rVV10 run on 1T-NbTe2 in P-3m1 finished: computed band gap Eg = 0.00 eV; vs experiment: NbTe2 (phase not stated): band gap 0 eV (metallic, no gap)
SCAN+rVV10 run on ordered GeTe0.75Se0.25 in R-3m (remark: doubtful: the gap is so narrow that the bands may be crossed or inverted) finished: computed band gap Eg = 0.07 eV
LAK run on Mo2C in I4/mcm finished: computed band gap Eg = 0.00 eV; vs experiment: MoC0.5 (alloy, β, hexagonal, P63/mmc): band gap 0 eV (a metal, no gap)
r2SCAN run on Pt3Ni2Au in P4/mmm finished: computed band gap Eg = 0.00 eV